First-principles data

GGA-PBEsol gives Ni<sub>5</sub>Cu<sub>4</sub> [I4/mmm] a theoretical band gap of 0.0 eV.

rev-vdW-DF2 gives neutral V<sub>Se</sub> (next to 3 Ta) in TaWS<sub>2</sub>Se<sub>2</sub> [P3m1] (supercell size: 24 atoms) a density of states within about 0.4 eV of the Fermi level of 0.222 states/eV per atom.

r²SCAN predicts that Li<sub>Cu</sub> (site 1 of 3) in Co<sub>7</sub>Cu<sub>3</sub> [P3m1] (16.7% Li doping) has a density of states within about 0.4 eV of the Fermi level of 0.678 states/eV per atom, a spin polarisation near the Fermi level of -60.13 %, a net spin moment of the cell of 24.28 μB and a largest spin moment on one atom of 1.874 μB.

HSE gives the (11-20) Sc<sub>2</sub>SbTe surface [R-3m] (8.2 Å thick layer) a density of states within about 0.2 eV of the Fermi level of 0.578 states/eV per atom.

optB88-vdW gives the (100) surface of CaPdPtGe2 [I-4m2] (6.4 Å film) (remark: doubtful: it includes the strain energy of another functional's geometry) a surface energy of 1.0 J/m2.

MS0 gives the (001) Cu<sub>4</sub>ZrS<sub>4</sub> surface [I-42m] (5.3 Å thick layer) an electron affinity of 3.8 eV.

r²SCAN gives the (110) surface of Nb5Mo4Ru [P4/mmm] (6.8 Å film) a work function of 4.6 eV.

r²SCAN predicts that the (100) surface of CaMnFeSi2 [I-4m2] (7.7 Å film) has a net moment of 1.0 μB/atom.

GGA-PBEsol gives Cl<sub>F</sub> in TlMnAlF<sub>6</sub> [P312] (1/18 substitution) a net spin moment of the cell of 15 μB and a largest spin moment on one atom of 4.342 μB.

PBEsol+DMFT predicts that Sr2RuNiSi2 [P-4m2] has a largest lasting moment of a d shell in the paramagnet of 0.067 μB, a largest instantaneous moment of a d shell of 1.395 μB and a mass enhancement of the quasiparticles of 1.055.

HSE gives the (110) TaCuZn<sub>2</sub> surface [P4/mmm] (5.9 Å thick layer) (remark: doubtful: it includes the strain energy of another functional's geometry) a surface energy of 2.0 J/m2.

PBEsol+DMFT predicts that Mn<sub>6</sub>B<sub>2</sub>Si [Immm] has a largest lasting moment of a d shell in the paramagnet of 0.663 μB and a largest instantaneous moment of a d shell of 2.054 μB.